Computed values

Mo2NbN3 (Pmn2_1) by DFT (r2SCAN) → enthalpy of formation -0.77 eV/atom